{"compound": "NaFeGe", "space_group": "Pmmn", "method": "DFT-r2SCAN", "magnetic moment [μ_B/atom]": 0.00}
{"compound": "cupric oxide (CuO)", "space_group": "Pbcm", "method": "r2SCAN+U+rVV10", "magnetic moment [μ_B/atom]": 0.00}
{"compound": "Al4F16KRb3", "space_group": "P-4", "method": "DFT-r2SCAN", "magnetic moment [μ_B/atom]": 0.00}
{"compound": "Mn3PdF8", "space_group": "Cmmm", "method": "r2SCAN+U", "magnetic moment [μ_B/atom]": 0.25}